First-principles data

Calculations on AlBiFe2O6 (R3) with PBEsol yield a ΔH_f of -1.67 eV atom⁻¹.
With PET-OMat-S (machine-learned potential), we obtain for Pd2In7Sn3 (P3m1) a ΔH_f of -0.14 eV atom⁻¹.
Calculations on LiMgAs (P4/nmm) with PET-OMat-S (machine-learned potential) yield a V/N of 17.6 Å^3/atom.
With GW (G0W0@PBE), we obtain for RuSe2 (Pnnm) a calculated smallest direct gap of 1.081 eV.